Simulation summary

r2SCAN gives tetragonal YFeBC (No. 129) a centroid of the occupied C 2p PDOS (E_F = 0) of -2.99 eV. r2SCAN gives Hf4GaC2P (P-6m2) a centroid of the occupied C 2p PDOS (E_F = 0) of -3.38 eV, a P 3p PDOS per atom integrated over occupied states of 3.8 and a centroid of the occupied P 3p PDOS (E_F = 0) of -3.24 eV. r2SCAN gives α-ThNi2P2 a centroid of the occupied P 3p PDOS (E_F = 0) of -4.27 eV. r2SCAN gives monoclinic Y2Fe2Ga2C (No. 12) a centroid of the occupied Ga 4p PDOS (E_F = 0) of -2.34 eV, a C 2p PDOS per atom integrated over occupied states of 3.4 and a centroid of the occupied C 2p PDOS (E_F = 0) of -3.27 eV. r2SCAN predicts that tetragonal EuOs2P2 (No. 139) has a centroid of the occupied P 3p PDOS (E_F = 0) of -5.33 eV. r²SCAN+rVV10 gives La4Sb2AsTe (P2/m) a centroid of the occupied Te 5s PDOS (E_F = 0) of -12.00 eV, a Te 5p PDOS per atom integrated over occupied states of 4.4 and a centroid of the occupied Te 5p PDOS (E_F = 0) of -3.79 eV. r2SCAN predicts that monoclinic Ba2Ga2Ge2As (No. 12) has a centroid of the occupied As 4p PDOS (E_F = 0) of -2.10 eV. r2SCAN predicts that tetragonal Cu2AsSe4 (No. 111) has a centroid of the occupied Se 4p PDOS (E_F = 0) of -3.09 eV.